compound; symmetry; case; theory; average DOS within approximately ±0.4 eV of the Fermi level [states/eV per atom]; strain-induced change in total energy [meV/atom]; mean in-plane stress σ_∥ (positive = tensile) [GPa]
Cu4PbSiS4Se2; Cm; -1.2% biaxial strain in the (001) plane; PBEsol; 0.324; 2.048; -1.401